We ran harmonic transition-state theory on RPBE//rev-vdW-DF2 on the decomposition of adsorbed CH₂N to adsorbed HCN and adsorbed H on aluminum-terminated θ-CuAl₂(001) with 8.2 preadsorbed nitrogen atoms per square nanometer (A = 1.46 nm²) (remark: the surface itself rearranges; the layer rearranges into a higher form than its reference, and a lower one may exist; the layer has a lower arrangement that the search missed; the search may have missed a lower arrangement of the layer; may include a further rebuilding of the surface) and found that its log10 of the forward rate constant in s⁻¹ (200 °C) is 1.6, its log10 of the forward rate constant in s⁻¹ (300 °C) is 3.6 and its log10 of the forward rate constant in s⁻¹ (400 °C) is 5.0. When the reaction Ni(cyclo[CCHCHCHCH])(Cp)* → Ni(Cp)* + cyclo[CCHCHCHCH]* on Ni/Si-terminated NiSi(010) (axes b < a < c) is calculated with harmonic transition-state theory on RPBE//rev-vdW-DF2 (remark: an adsorbate's ring lies on the surface, and has nearly left its metal; the surface itself rearranges; the barrier may be far too high, as the path may not begin at the reactant's lowest pose; may include a sideways shift of the top layer, which this method favours), the log10 of the forward rate constant in s⁻¹ (200 °C) is 9.2, the log10 of the forward rate constant in s⁻¹ (300 °C) is 9.9 and the log10 of the forward rate constant in s⁻¹ (400 °C) is 10.5. We ran harmonic transition-state theory on r2SCAN+rVV10//rev-vdW-DF2 on the surface step AlH(CH₃)₂* + NiCl₂* → AlH(CH₃)₂Cl* + NiCl* on the aluminum-terminated (101̄1) face of Ni₂Al₃ (remark: the same calculation in rev-vdW-DF2 missed its lab check on barriers) and found that its log10 of the forward rate constant in s⁻¹ (200 °C, per site at unit coverages) is 8.5, its log10 of the forward rate constant in s⁻¹ (300 °C, per site at unit coverages) is 9.1, its log10 of the forward rate constant in s⁻¹ (400 °C, per site at unit coverages) is 9.6 and its log10 of the backward rate constant in s⁻¹ (300 °C, per site at unit coverages) is 9.1. We ran harmonic transition-state theory on optB88-vdW//rev-vdW-DF2 on the bond-breaking step that turns adsorbed PF₃ into adsorbed PF₂ plus fluorine adatom on Al/Ru-terminated RuAl(110) (remark: the same calculation in rev-vdW-DF2 missed its lab check on barriers) and found that its log10 of the forward rate constant in s⁻¹ (200 °C) is 7.1, its log10 of the forward rate constant in s⁻¹ (300 °C) is 8.2, its log10 of the forward rate constant in s⁻¹ (400 °C) is 8.9, its log10 of the backward rate constant in s⁻¹ (300 °C, per site at unit coverages) is 3.3 and its log10 of the reaction probability per collision from the gas (300 °C) is 0.0. We ran harmonic transition-state theory on rev-vdW-DF2 on the reaction Al(CH3CH(CH2)CH3)3Cl* + NiCl* → Al(CH3CH(CH2)CH3)2Cl* + Ni(CH3CH(CH2)CH3)Cl* on Al-terminated NiAl(100) (remark: this method missed its lab check on barriers) and found that its log10 of the forward rate constant in s⁻¹ (200 °C, per site at unit coverages) is 4.8, its log10 of the forward rate constant in s⁻¹ (300 °C, per site at unit coverages) is 6.2, its log10 of the forward rate constant in s⁻¹ (400 °C, per site at unit coverages) is 7.2 and its log10 of the backward rate constant in s⁻¹ (300 °C, per site at unit coverages) is -2.0. We ran harmonic transition-state theory on rev-vdW-DF2 on the reaction chd* → cyclo[CH2CHCHCHCHCH]* + H* on Ir(111) precovered with 1.9 (Cp) per nm² (1.61 nm² cell, chd: 1,3-cyclohexadiene) (remark: this method missed its lab check on clean surfaces' barriers; the layer has a lower arrangement that the search missed; may be too fast, as any rise to the separated fragments isn't counted) and found that its log10 of the forward rate constant in s⁻¹ (200 °C) is 7.5, its log10 of the forward rate constant in s⁻¹ (300 °C) is 8.5 and its log10 of the forward rate constant in s⁻¹ (400 °C) is 9.2. When the reaction CHOH* → HCO* + H* on Si-terminated ZrSi2(021) (axes c < a < b) is calculated with harmonic transition-state theory on r2SCAN+rVV10//rev-vdW-DF2 (remark: the same calculation in rev-vdW-DF2 missed its lab check on barriers), the log10 of the forward rate constant in s⁻¹ (200 °C) is 8.5, the log10 of the forward rate constant in s⁻¹ (300 °C) is 9.3, the log10 of the forward rate constant in s⁻¹ (400 °C) is 9.8 and the log10 of the backward rate constant in s⁻¹ (300 °C, per site at unit coverages) is 1.9. We ran harmonic transition-state theory on RPBE//rev-vdW-DF2 on the reaction CH₂NH* → CH₂N* + H* on Al-terminated D023-ZrAl₃(110) and found that its log10 of the forward rate constant in s⁻¹ (200 °C) is 2.7, its log10 of the forward rate constant in s⁻¹ (300 °C) is 4.5, its log10 of the forward rate constant in s⁻¹ (400 °C) is 5.9, its log10 of the backward rate constant in s⁻¹ (300 °C, per site at unit coverages) is 0.0 and its log10 of the reaction probability per collision from the gas (300 °C) is -4.2. We ran harmonic transition-state theory on r2SCAN+rVV10//rev-vdW-DF2 on the reaction TaCp2N* → TaCp2* + N* on N-terminated ε-TaN(10-11) (remark: the same calculation in rev-vdW-DF2 missed its lab check on barriers; an adsorbate's ring lies on the surface, and has nearly left its metal; the saddle has no imaginary mode on a rigid slab; the barrier may be far too high, as the path may not begin at the reactant's lowest pose) and found that its log10 of the forward rate constant in s⁻¹ (200 °C) is -4.6, its log10 of the forward rate constant in s⁻¹ (300 °C) is -1.8 and its log10 of the forward rate constant in s⁻¹ (400 °C) is 0.3. We ran harmonic transition-state theory on RPBE//rev-vdW-DF2 on the reaction Pt(MeCp)* + O* → Pt(cyclo[C(CH2)CHCHCHCH])* + OH* on Pt(111) (remark: the barrier may be too low, as DFT didn't follow the whole path) and found that its log10 of the forward rate constant in s⁻¹ (200 °C, per site at unit coverages) is 1.1, its log10 of the forward rate constant in s⁻¹ (300 °C, per site at unit coverages) is 3.0 and its log10 of the forward rate constant in s⁻¹ (400 °C, per site at unit coverages) is 4.4. When the reaction Ru(EtCp)(dmpd)* → Ru(CH3C(CH2)CHC(CH2)CH2)(EtCp)* + H* on Ru(10-15) precovered with 11.8 H per nm² (1.69 nm² cell, dmpd: 2,4-dimethylpentadienyl) is calculated with harmonic transition-state theory on r2SCAN+rVV10//rev-vdW-DF2 (remark: the same calculation in rev-vdW-DF2 missed its lab check on clean surfaces' barriers; may be too fast, as any rise to the separated fragments isn't counted), the log10 of the forward rate constant in s⁻¹ (200 °C) is 7.7, the log10 of the forward rate constant in s⁻¹ (300 °C) is 8.7, the log10 of the forward rate constant in s⁻¹ (400 °C) is 9.3 and the log10 of the reaction probability per collision from the gas (300 °C, if the layer doesn't block it) is 0.0. When NH₂NH* → NHNH* + H* on Rh(100) is calculated with harmonic transition-state theory on RPBE//rev-vdW-DF2, the log10 of the forward rate constant in s⁻¹ (200 °C) is 6.8, the log10 of the forward rate constant in s⁻¹ (300 °C) is 7.9, the log10 of the forward rate constant in s⁻¹ (400 °C) is 8.7 and the log10 of the backward rate constant in s⁻¹ (300 °C, per site at unit coverages) is 1.0. When the reaction Hf(N(CH3)2)(Cp)* → Hf(Cp)* + N(CH3)2* on Hf/N-terminated HfN(100) is calculated with harmonic transition-state theory on r2SCAN+rVV10//rev-vdW-DF2 (remark: the same calculation in rev-vdW-DF2 missed its lab check on barriers), the log10 of the forward rate constant in s⁻¹ (200 °C) is -4.9, the log10 of the forward rate constant in s⁻¹ (300 °C) is -1.7, the log10 of the forward rate constant in s⁻¹ (400 °C) is 0.5 and the log10 of the backward rate constant in s⁻¹ (300 °C, per site at unit coverages) is 5.8. We ran harmonic transition-state theory on RPBE//rev-vdW-DF2 on the reaction Ru(CO)₄* → Ru(CO)₃* + CO* on the Ru/Si termination of CsCl-type RuSi(110) precovered by Si at 14.4 per nm² (A = 0.97 nm²) (remark: an adsorbed state may be short-lived; may be too fast, as any rise to the separated fragments isn't counted) and found that its log10 of the forward rate constant in s⁻¹ (200 °C) is 5.6, its log10 of the forward rate constant in s⁻¹ (300 °C) is 6.7 and its log10 of the forward rate constant in s⁻¹ (400 °C) is 7.4. We ran harmonic transition-state theory on r2SCAN+rVV10//rev-vdW-DF2 on CH₂* scission to CH* + H* on Si-terminated IrSi (011) (axis convention b < a < c) precovered by 7.6 Si nm⁻² (A = 1.57 nm²) (remark: the same calculation in rev-vdW-DF2 missed its lab check on clean surfaces' barriers) and found that its log10 of the forward rate constant in s⁻¹ (200 °C) is -0.1, its log10 of the forward rate constant in s⁻¹ (300 °C) is 2.2, its log10 of the forward rate constant in s⁻¹ (400 °C) is 3.9 and its log10 of the backward rate constant in s⁻¹ (300 °C, per site at unit coverages) is -3.6. We ran harmonic transition-state theory on optB88-vdW//rev-vdW-DF2 on the reaction cyclo[CCCHCHCH]* → CCHCHCHC* on Mo(110) precovered with 10.7 O per nm² (A = 1.12 nm²) (remark: the same calculation in rev-vdW-DF2 missed its lab check on clean surfaces' barriers; the layer has a lower arrangement that the search missed) and found that its log10 of the forward rate constant in s⁻¹ (200 °C) is 5.9, its log10 of the forward rate constant in s⁻¹ (300 °C) is 7.1 and its log10 of the forward rate constant in s⁻¹ (400 °C) is 8.0.